DFT results

| Crystal | Space group | Case | Functional | Remark | Electron work function [eV] |
|---|---|---|---|---|---|
| Li2NiO2 | - | (0001)-oriented slab, ~10 Å thick, outermost Li replaced by Na | OFR2 | - | 3.09 |
| Hf2PtAu (100) | P2_1/m, No. 11 | slab thickness = 10.2 Å | PBEsol | - | 3.87 |
| VMoSi | - | (10-10)-oriented slab, film thickness ~12 Å, plane indexed on the ordered lattice, Nb replacing the outermost V atoms | PBEsol | - | 4.64 |
| V3Ru (001) | Cmcm, No. 63 | slab thickness = 10.4 Å | HSE06 | - | 4.66 |
| LaYS2 (11-20) | R-3m, No. 166 | slab thickness = 7.9 Å | BLYP | - | 1.74 |
| La2PdO2 (100) | I4/mmm, No. 139 | slab thickness = 5.9 Å | r²SCAN | - | 2.70 |
| Fe5As (010) | Cmmm, No. 65 | slab thickness = 17.8 Å | r²SCAN | doubtful | 4.71 |
| Ru2NiCuAl4 (100) | I4mm, No. 107 | slab thickness = 4.0 Å | HSE06 | - | 4.74 |